Computed values

DFT (r2SCAN) gives Cr2Ge [Cmcm] a volume of 15 A^3/atom.